DFT results

HISS gives a complex of a hydrogen interstitial defect and a hydrogen interstitial defect in m-HfO2 (spin state with total moment 1 μB for defect charge +1 and 0 μB for defect charge 0, metastable form of the defect at charge 0) (remark: one charge is never the lowest (negative U); a lower electronic state was found; the host also self-traps holes; such values missed their lab check) a vertical optical emission energy, defect to valence band, charge 0 before capture of 5.36 eV.

HSE06 predicts that a chromium-for-silicon substitution in beta-Si3N4 (M_tot = 2 μ_B at q = 0, M_tot = 3 μ_B at q = -1) (remark: such energies were too low in their lab check) has a vertical photoluminescence energy for electron capture at charge 0 of 2.34 eV, a Franck-Condon photoionization energy for electron release from charge -1 of 4.08 eV, a vertical optical emission energy, defect to valence band, charge -1 before capture of 1.68 eV and an E_opt (vertical), hole photoionization to the valence band from charge 0 of 3.42 eV.

HISS predicts that a complex of a scandium-for-gallium substitution and a gallium-site vacancy in wurtzite GaN (M_tot = 2 μ_B at q = +1, M_tot = 3 μ_B at q = 0) (remark: may be a broken-symmetry spin state; the spin is unsure; the pair isn't bound at some charges; such values missed their lab check) has a vertical photoluminescence energy for electron capture at charge +1 of 2.35 eV, a Franck-Condon photoionization energy for electron release from charge 0 of 3.63 eV, a vertical optical emission energy, defect to valence band, charge 0 before capture of 0.43 eV and an E_opt (vertical), hole photoionization to the valence band from charge +1 of 1.71 eV.